Task: estimate the PBEsol on r²SCAN geometries result for Cd impurity in cubic TaC (space group Fm-3m) (Δμ_i ≤ 0 and vacancy E_f ≥ 0 as the only bounds on the rich limits, no limits from other compounds) (remark: the same calculation in r2SCAN missed its lab check; this route is in doubt).
Answer: equilibrium E_a for Ta-vacancy-assisted diffusion from the ground-state site, Ta-rich 8.65 eV and equilibrium activation energy Q for diffusion via Ta vacancies in the C-rich limit, measured from its lowest-energy site 8.22 eV

Q: What does PBEsol on r²SCAN geometries give for K impurity in trigonal Ta2N (space group P-31m) (Δμ_i ≤ 0 and vacancy E_f ≥ 0 as the only bounds on the rich limits, no limits from other compounds) (remark: the same calculation in r2SCAN missed its lab check)?
A: The equilibrium E_a for Ta-vacancy-assisted diffusion from the ground-state site, Ta-rich is 6.35 eV and the equilibrium activation energy Q for diffusion via Ta vacancies in the N-rich limit, measured from its lowest-energy site is 4.76 eV.

Q: What does RPBE on r²SCAN geometries give for Cu impurity in hexagonal TaN (space group P-62m) (Δμ_i ≤ 0 and vacancy E_f ≥ 0 as the only bounds on the rich limits, no limits from other compounds) (remark: the same calculation in r2SCAN missed its lab check; may not be converged with the cell's size; this route is in doubt)?
A: The equilibrium E_a for Ta-vacancy-assisted diffusion from the ground-state site, Ta-rich is 5.73 eV and the equilibrium activation energy Q for diffusion via Ta vacancies in the N-rich limit, measured from its lowest-energy site is 3.76 eV.

Q: What does r²SCAN give for dissolved Pt in Ta2C (space group P-3m1) (rich limits set by the pure elements or spontaneous vacancies, ignoring other compounds) (remark: this method missed its lab check; this route is in doubt)?
A: The equilibrium E_a for Ta-vacancy-assisted diffusion from the ground-state site, Ta-rich is 7.53 eV and the equilibrium activation energy Q for diffusion via Ta vacancies in the C-rich limit, measured from its lowest-energy site is 6.44 eV.